Calculated properties

Q: What does SevenNet-l3i5 (machine-learned potential) give for ordered AlSb0.25As0.75 in Amm2?
A: The bulk modulus K is 60 GPa.

Q: What does PBE give for InGaN2 in P4/mmm (on the lattice of InScN2)?
A: The bulk modulus K is 129 GPa.

Experimentally, CuBr (zincblende, F-43m) has a bulk modulus of 39 GPa.
Task: estimate the GFN1-xTB (tight binding) result for CuBr in Fm-3m.
Answer: bulk modulus K 68 GPa

Task: estimate the PET-MAD-S 1.6 (machine-learned potential) result for PbGeSi4 in Imm2.
Answer: bulk modulus K 69 GPa

Task: estimate the PET-OMat-S (machine-learned potential) result for IrTiSi2 in Pmn21.
Answer: bulk modulus K 162 GPa

Task: estimate the PBE+D3(BJ) result for HfSnS4 in P-3m1.
Answer: bulk modulus K 38 GPa

Task: estimate the MACE-MPA-0 (machine-learned potential) result for Ni3Ag3Sn2 in Pm.
Answer: bulk modulus K 78 GPa

Task: estimate the SevenNet-l3i5 (machine-learned potential) result for Co2Cu3Al5 in P4/mmm.
Answer: bulk modulus K 138 GPa